- the reaction Ru(PhEt)(chd)* → Ru(PhEt)* + chd* on Ru(10-15) precovered with 5.9 NH per nm², 1.69 nm² cell, PhEt: ethylbenzene, chd: 1,3-cyclohexadiene: harmonic transition-state theory on optB88-vdW//rev-vdW-DF2 (remark: the same calculation in rev-vdW-DF2 missed its lab check on clean surfaces' barriers; the layer rearranges into a higher form than its reference, and a lower one may exist; the search may have missed a lower arrangement of the layer; no saddle, as the path falls straight to the products; may be too fast, as any rise to the separated fragments isn't counted) log10 of the reaction probability per collision from the gas (300 °C, if the layer doesn't block it) 0.0
- bond-breaking step N2H4* → NH2NH* + H* on chlorine-precovered rhodium (211), 5.6 Cl nm⁻², 1.07 nm² cell: harmonic transition-state theory on r2SCAN+rVV10//rev-vdW-DF2 (remark: the same calculation in rev-vdW-DF2 missed its lab check on clean surfaces' barriers; the layer rearranges into a higher form than its reference, and a lower one may exist; any barrier to entering the layer is left out; the slab's lower magnetic state isn't used) log10 of the reaction probability per collision from the gas (300 °C, if the layer doesn't block it) 0.0
- the reaction H2O* → OH* + H* on Mo(110) precovered with 1.7 PhEt per nm², 1.75 nm² cell, PhEt: ethylbenzene: harmonic transition-state theory on optB88-vdW//rev-vdW-DF2 (remark: the same calculation in rev-vdW-DF2 missed its lab check on clean surfaces' barriers; the search may have missed a lower arrangement of the layer; any barrier to entering the layer is left out) log10 of the reaction probability per collision from the gas (300 °C, if the layer doesn't block it) -1.0
- elementary step Al(CH3)2Cl* → Al(CH3)Cl* + CH3* over the Al/Sc termination of Al3Sc(111) after deposition of 16.4 Al atoms per nm², 1.16 nm² cell: harmonic transition-state theory on optB88-vdW//rev-vdW-DF2 (remark: the same calculation in rev-vdW-DF2 missed its lab check on clean surfaces' barriers; the saddle has no imaginary mode on a rigid slab; the surface itself rearranges; may be too fast, as any rise to the separated fragments isn't counted) log10 of the reaction probability per collision from the gas (300 °C) 0.0
- the reaction SiCl4* → SiCl3* + Cl* on Si-terminated NbSi2(10-12) precovered with 16.3 F per nm², 1.53 nm² cell: harmonic transition-state theory on rev-vdW-DF2 (remark: this method missed its lab check on clean surfaces' barriers; the layer has a lower arrangement that the search missed; the barrier may be too high, as the path starts above the reactants' lowest state; the surface itself rearranges; counts from the reactant's rearranged layer; the top may be too high, as its layer is in a higher form than the reactant's; may include a further rebuilding of the surface; may be too fast, as any rise to the separated fragments isn't counted) log10 of the reaction probability per collision from the gas (300 °C, if the layer doesn't block it) -31.5
- reaction IrCp(CO)2* → Ir(cyclo[CCHCHCHCH])(CO)2* + H* on Ir(111) precovered with 5.6 CO per nm², 1.61 nm² cell: harmonic transition-state theory on RPBE//rev-vdW-DF2 (remark: may be too fast, as any rise to the separated fragments isn't counted) log10 of the reaction probability per collision from the gas (300 °C, if the layer doesn't block it) -15.3
- TaCl5* scission to TaCl4* + Cl* on Si-terminated TaSi2 (10-12) precovered by 7.9 Cl nm⁻², 1.53 nm² cell: harmonic transition-state theory on rev-vdW-DF2 (remark: this method missed its lab check on clean surfaces' barriers; the layer has a lower arrangement that the search missed; the saddle has no imaginary mode on a rigid slab; the surface itself rearranges; counts from the reactant's rearranged layer; the top may be too high, as its layer is in a higher form than the reactant's; may include a further rebuilding of the surface; may be too fast, as any rise to the separated fragments isn't counted) log10 of the reaction probability per collision from the gas (300 °C, if the layer doesn't block it) -17.5
- the reaction Co(CH2CHCH2)(CO)3* → Co(CO)3* + CH2CHCH2* on Co/Si-terminated CoSi(100) precovered with 14.1 Si per nm², 1.56 nm² cell: harmonic transition-state theory on RPBE//rev-vdW-DF2 (remark: the barrier may be far too high, as the path may not begin at the reactant's lowest pose; the surface itself rearranges; DFT didn't follow the whole path; may be too fast, as any rise to the separated fragments isn't counted) log10 of the reaction probability per collision from the gas (300 °C) -15.3
- RuH2(PF3)4* scission to RuH(PF3)4* + H* on Al-terminated RuAl (100) precovered by 13.6 H nm⁻², 1.61 nm² cell: harmonic transition-state theory on rev-vdW-DF2 (remark: this method missed its lab check on clean surfaces' barriers; any barrier to entering the layer is left out; only an estimate, as no saddle converged; may be too fast, as any rise to the separated fragments isn't counted) log10 of the reaction probability per collision from the gas (300 °C, if the layer doesn't block it) 0.0
- reaction Pt(CH3)2(CO)2* → Pt(CH3)(CO)2* + CH3* on Si-terminated PtSi(011) (axes b < a < c) precovered with 15.8 Si per nm², 1.58 nm² cell: harmonic transition-state theory on optB88-vdW//rev-vdW-DF2 (remark: the same calculation in rev-vdW-DF2 missed its lab check on clean surfaces' barriers; the barrier may be too high, as the path starts above the reactants' lowest state; the surface itself rearranges; the search may have missed a lower arrangement of the layer; may be too fast, as any rise to the separated fragments isn't counted) log10 of the reaction probability per collision from the gas (300 °C) -0.5
- the reaction SiH3N(CH3)2* → N(CH3)2* + SiH3* on Si-terminated tetragonal MoSi2(112) precovered with 8.1 CO per nm², 1.24 nm² cell: harmonic transition-state theory on RPBE//rev-vdW-DF2 (remark: the layer has a lower arrangement that the search missed; the surface itself rearranges; counts from the reactant's rearranged layer; the top may be too high, as its layer is in a higher form than the reactant's; may include a further rebuilding of the surface; may be too fast, as any rise to the separated fragments isn't counted) log10 of the reaction probability per collision from the gas (300 °C, if the layer doesn't block it) -40.4
- dissociation of adsorbed RhF6 into adsorbed RhF5 and adsorbed F on the Si-terminated (011) surface of MnP-type RhSi (b < a < c setting) precovered with 20.2 Rh per nm², 1.58 nm² cell: harmonic transition-state theory on RPBE//rev-vdW-DF2 (remark: may be too fast, as any rise to the separated fragments isn't counted) log10 of the reaction probability per collision from the gas (300 °C) 0.0
- SiH2I2* scission to SiHI2* + H* on Si-terminated IrSi (011) (axis convention b < a < c) precovered by 19.1 Ir nm⁻², 1.57 nm² cell: harmonic transition-state theory on RPBE//rev-vdW-DF2 (remark: the saddle has no imaginary mode on a rigid slab; the surface itself rearranges) log10 of the reaction probability per collision from the gas (300 °C) -3.0